DFT results

Q: What does DFT-LDA give for Ti₂TaGe (space group #123)?
A: The density of states within about 0.2 eV of the Fermi energy is 0.824 states/eV per atom and the mean carrier speed at the Fermi energy is 2.932 10⁵ m/s.

Task: estimate the hybrid DFT (HSE06) result for NdNi₂Ge₂ (space group #139).
Answer: density of states within about 0.2 eV of the Fermi energy 0.760 states/eV per atom, electron spin polarization in an energy window around EF 71.99 % and maximum local spin moment 3.417 μB

Task: estimate the DFT (r2SCAN) result for a (101) slab of Fe₂Pt₂Ni₃ (space group #139) (7.8 Å slab).
Answer: density of states within about 0.2 eV of the Fermi energy 0.921 states/eV per atom, electron spin polarization in an energy window around EF -58.38 % and maximum local spin moment 3.107 μB

Q: What does hybrid DFT (HSE06) give for a (101̄0) slab of TaMo₅ (space group #164) (15.5 Å slab) (remark: doubtful)?
A: The density of states within about 0.2 eV of the Fermi energy is 0.513 states/eV per atom.